Calculations on Cd3Zn2SeS3Te [Cm] with optB88-vdW (remark: doubtful: the gap is so narrow that the bands may be inverted) yield a hole mass (harmonic mean over directions) of 0.547 m_e. Calculations on V4Ni [C2/m] (-1.5% biaxial strain in the (001) plane) with MEAM (force field) yield an energy relative to the unstrained cell of 5.705 meV/atom and a mean in-plane stress, positive in tension of -4.693 GPa. With r2SCAN, we obtain for Pb3SiO8 [Cmmm] a computed band gap of 0.00 eV. Experiment gives unstrained MgAl2O4 (spinel, Fd-3m) a refractive index of 1.715 (single crystal, at 589 nm, pale pink gem). With HSE06+BSE, we obtain for MgAl2O4 spinel (-0.8% uniaxial strain along [110]) a refractive index at 589 nm with excitons of 1.774. With HSE06, we obtain for TaNbP2 [Pmm2] an elastic Debye temperature of 498.0 K. With HSE06, we obtain for CuMn2As2O8 [P-1] a computed band gap of 2.37 eV. With PBEsol, we obtain for Cs2TeO4 [I4/mmm] (on the lattice of Rb2TeO4) (remark: without LO-TO splitting) a highest zone-center phonon frequency of 755 cm-1. Calculations on Sc3CoRuNi [I4/mmm] with PBEsol yield a longitudinal speed of sound in a polycrystal of 5.869 km/s, a transverse speed of sound in a polycrystal of 3.151 km/s and an elastic Debye temperature of 422.7 K. With LDA, we obtain for Ba2LaNbO6 [R-3] a computed band gap of 3.18 eV. Calculations on Rb2VCl3F [Immm] with HSE06 (remark: not the ground state) yield a computed band gap of 3.23 eV. With HSE06+BSE, we obtain for SrHfO3 [Cmcm] (+3% biaxial strain in the (010) plane) a refractive index at 589 nm with excitons of 2.111. With r²SCAN+D3(BJ), we obtain for Sr2Ca2IBr7 [Cm] a mean distance from I to its 3 nearest neighbours of 3.164 Å and a mean distance from Br to its 3 nearest neighbours of 2.982 Å. With PBEsol, we obtain for InCdBiBr4Cl2 [C2] a longitudinal speed of sound in a polycrystal of 2.293 km/s, a transverse speed of sound in a polycrystal of 1.081 km/s and an elastic Debye temperature of 112.4 K. Calculations on Rb3ICl2F6 [C2/m] with r2SCAN yield a mean electron effective mass of 1.17 m_e. With MACE-MPA-0 (machine-learned potential), we obtain for BeCdSSe [P3m1] a volume of 21.5 Å³/atom. Calculations on Pd2CuIn [I4/mmm] with N12 yield a resistivity times mean free path, ρλ (in the basal plane) of 13.96 10⁻¹⁶ Ω m² and a resistivity times mean free path, ρλ (along c) of 7.897 10⁻¹⁶ Ω m². Calculations on Rb2SrSn2Se4 [C2/m] with LDA (remark: doubtful) yield a hole mass (harmonic mean over directions) of 0.584 m_e. With PBEsol, we obtain for La6Ge2SeS3 [C2] a bulk modulus of 74 GPa. With HSE06, we obtain for Sc2CoIn [P4/mmm] a net magnetic moment of 0.28 μB/atom. With HSE06, we obtain for Ca2CdWO6 [R3] a lowest optical phonon at the zone centre (negative if imaginary) of 112.6 cm⁻¹. With EAM (force field), we obtain for Ti5Mo3 [Im-3m] a lowest optical phonon at the zone centre (negative if imaginary) of 97.36 cm⁻¹. Calculations on BaLaCuSe4 [I4mm] with r²SCAN+D4 yield a volume of 25.2 Å³/atom. With MACE-MPA-0 (machine-learned potential), we obtain for YNbO4 [Cmc2_1] a lowest optical phonon at the zone centre (negative if imaginary) of 69.02 cm⁻¹. Calculations on Sn3Se4Te2 [P-3m1] with rVV10 yield a density of states within about 0.2 eV of the Fermi level of 0.376 states/eV per atom. Calculations on NaLiCa2AsP [Pmm2] (1 + 1 superlattice) with r²SCAN+D3(BJ) (remark: doubtful) yield a hole mass (harmonic mean over directions) of 2.616 m_e. With SevenNet-0 (machine-learned potential), we obtain for MgCu2SiTe3Se [Cm] a shear modulus (Hill average) of 13.07 GPa, a Young's modulus (Hill average) of 35.91 GPa, a Poisson's ratio (Hill average) of 0.374, a longitudinal speed of sound in a polycrystal of 3.619 km/s, a transverse speed of sound in a polycrystal of 1.623 km/s and an elastic Debye temperature of 182.1 K. Calculations on TiSTe [P-6m2] (on the lattice of MoSTe) with rVV10 (remark: doubtful) yield a net magnetic moment of 0.04 μB/atom. Calculations on Ga5N2PSbAs [Cm] with PET-MAD-S 1.6 (machine-learned potential) yield a bulk modulus of 86 GPa. With B3PW91, we obtain for K2GeBr4 [C2/m] a computed band gap of 3.56 eV. Calculations on YScCu2 [Fm-3m] with PBEsol yield a lowest optical phonon at the zone centre (negative if imaginary) of 75.74 cm⁻¹. With TM, we obtain for SnCuP [P-62m] (remark: doubtful: it includes the strain energy of another functional's geometry) a formation energy of 0.11 eV/atom. Calculations on InAl3Sb4 [I-42m] with PET-OMAD-S+D3(BJ) (machine-learned potential) yield a formation energy of -0.02 eV/atom.